{"formula": "ordered Sc₀.₁₂₅In₀.₁₂₅Ga₀.₂₅Al₀.₅N", "sg": "I4mm", "xc": "PBEsol", "remark": "doubtful: it includes the strain energy of another functional's geometry", "energy of mixing from ScGaAl2N4 and InGaAl2N4 in the P4mm structure [meV/atom]": 9.588}
{"formula": "Sb₂S₃", "sg": "C2/m", "case": "2D form, 1L", "xc": "PBE+D3(BJ)", "mean distance to the nearest neighbour [Å]": 2.503, "height between the outermost atoms [Å]": 6.649, "lattice constant a [Å]": 3.787, "lattice constant b [Å]": 13.92}
{"formula": "CdSiBi2", "sg": "I-42d", "case": "(110) surface, 11.5 Å film", "xc": "r2SCAN", "mean distance to the nearest neighbour [Å]": 2.723, "distance between the film's outermost nuclei [Å]": 10.54, "shortest distance between two atoms [Å]": 2.591}
{"formula": "In₆Te₃Se₂S", "sg": "Cm", "xc": "HSE06", "theoretical band gap [eV]": 1.1}